Computed values

formula; symmetry; case; theory; result
Fe1 Nb1 Se2; P21/c; isolated sheet, 1 layer; PBEsol+DMFT; "maximum PM-phase persistent d-shell moment 1.667 μ_B; max. d-shell μ_inst 2.292 μ_B"
SnAt2; P63mc; -; r2SCAN+rVV10; atomic volume 42.8 Å^3/atom